Calculated properties

r²SCAN+rVV10 with HSE06 band edges gives hexagonal aluminum nitride (11-20)/4H silicon carbide (11-20) (remark: this method missed its lab check) a ΔEv (AlN relative to SiC) of -1.99 eV and a ΔEc (AlN relative to SiC) of 0.52 eV. r²SCAN+rVV10 with HSE06 band edges gives tetragonal silver tetrafluoroaurate (110)/tetragonal magnesium silicon arsenide (110) a ΔEv (AgAuF4 relative to MgSiAs2) of -1.46 eV and a ΔEc (AgAuF4 relative to MgSiAs2) of -0.92 eV. r²SCAN+rVV10 with HSE06 band edges gives orthorhombic zinc germanium nitride (100)/rhombohedral boron subarsenide (01-12) a ΔEv (ZnGeN2 relative to B6As) of -0.57 eV and a ΔEc (ZnGeN2 relative to B6As) of -0.70 eV. r²SCAN+rVV10 gives hexagonal indium nitride (10-10)/cubic silicon(110) (remark: this method missed its lab check) a ΔEv (InN relative to Si) of -1.20 eV and a ΔEc (InN relative to Si) of -1.87 eV. r²SCAN+rVV10 with HSE06 band edges predicts that tetragonal barium titanate (210)/rhombohedral RbYS2(10-14) has a ΔEv (BaTiO3 relative to RbYS2) of -1.07 eV and a ΔEc (BaTiO3 relative to RbYS2) of -1.01 eV. r²SCAN+rVV10 with HSE06 band edges predicts that tetragonal calcium hydride bromide (001)/tetragonal silver indium telluride (110) has a ΔEv (CaHBr relative to AgInTe2) of -2.19 eV and a ΔEc (CaHBr relative to AgInTe2) of 2.17 eV. r²SCAN+rVV10 with HSE06 band edges predicts that cubic copper(I) chloride (100)/tetragonal hafnium oxide (100) has a ΔEv (CuCl relative to HfO2) of 3.41 eV and a ΔEc (CuCl relative to HfO2) of -0.53 eV. r²SCAN+rVV10 with dielectric-dependent hybrid r²SCAN band edges predicts that cubic indium antimonide (100)/tetragonal zinc tin antimonide (100), coincidence cell 3 (remark: not checked against measurements) has a ΔEv (InSb relative to ZnSnSb2) of -0.13 eV and a ΔEc (InSb relative to ZnSnSb2) of -0.39 eV.